We ran BEEF-vdW on BaCF (C2/m, No. 12) ((001) plane strained biaxially by +2.4%, remaining dimensions unchanged) and found that its computed band gap is 3.44 eV.

We ran PET-OMat-S (machine-learned potential) on Pd10VTa (C2/m, No. 12) and found that its bulk modulus is 170 GPa.